{"formula": "LiGe2N3", "sg": "No. 36", "xc": "a fit to the RPA's screening (on r2SCAN's bands)", "inverse range of the screening [Å⁻¹]": 1.39}
{"formula": "chalcopyrite copper aluminum sulfide", "xc": "a fit to the RPA's screening (on r2SCAN's bands)", "inverse range of the screening [Å⁻¹]": 1.28}
{"formula": "Cs2CaI4", "sg": "I4/mmm", "xc": "a fit to the RPA's screening (on r2SCAN's bands)", "inverse range of the screening [Å⁻¹]": 1.12}
{"formula": "Na2SnCl6", "sg": "R-3", "xc": "a fit to the RPA's screening (on r2SCAN's bands)", "inverse range of the screening [Å⁻¹]": 1.25}
{"formula": "SrBNCl2", "sg": "No. 156", "xc": "a fit to the RPA's screening (on r2SCAN's bands)", "inverse range of the screening [Å⁻¹]": 1.29}
{"formula": "m-gallium(II) telluride", "xc": "a fit to the RPA's screening (on r2SCAN's bands)", "inverse range of the screening [Å⁻¹]": 1.17}
{"formula": "Li2CdCl4", "sg": "Imma", "xc": "a fit to the RPA's screening (on r2SCAN's bands)", "inverse range of the screening [Å⁻¹]": 1.28}
{"formula": "spinel zinc aluminum sulfide", "xc": "a fit to the RPA's screening (on r2SCAN's bands)", "inverse range of the screening [Å⁻¹]": 1.30}
{"formula": "CdAlAsSe", "sg": "No. 160", "xc": "a fit to the RPA's screening (on r2SCAN's bands)", "inverse range of the screening [Å⁻¹]": 1.18}
{"formula": "BiSCl (bismuth sulfide chloride)", "sg": "No. 164", "xc": "a fit to the RPA's screening (on r2SCAN's bands)", "inverse range of the screening [Å⁻¹]": 1.19}
{"formula": "ZnS2 (zinc disulfide)", "sg": "No. 113", "xc": "a fit to the RPA's screening (on r2SCAN's bands)", "inverse range of the screening [Å⁻¹]": 1.27}
{"formula": "Ga4AlAs5", "sg": "No. 36", "xc": "a fit to the RPA's screening (on r2SCAN's bands)", "inverse range of the screening [Å⁻¹]": 1.19}
{"formula": "LiPbCl3", "sg": "R3c", "xc": "a fit to the RPA's screening (on r2SCAN's bands)", "inverse range of the screening [Å⁻¹]": 1.23}
{"formula": "MgGaCl3", "sg": "No. 148", "xc": "a fit to the RPA's screening (on r2SCAN's bands)", "inverse range of the screening [Å⁻¹]": 1.20}
{"formula": "SrCd2I6", "sg": "No. 162", "xc": "a fit to the RPA's screening (on r2SCAN's bands)", "inverse range of the screening [Å⁻¹]": 1.17}
{"formula": "defect chalcopyrite ZnGa2S4", "sg": "I-4", "xc": "a fit to the RPA's screening (on r2SCAN's bands)", "inverse range of the screening [Å⁻¹]": 1.29}
{"formula": "LiAlSe2 (lithium aluminum diselenide)", "sg": "No. 33", "xc": "a fit to the RPA's screening (on r2SCAN's bands)", "inverse range of the screening [Å⁻¹]": 1.16}
{"formula": "zinc-blende ZnS", "sg": "No. 216", "xc": "a fit to the RPA's screening (on r2SCAN's bands)", "inverse range of the screening [Å⁻¹]": 1.28}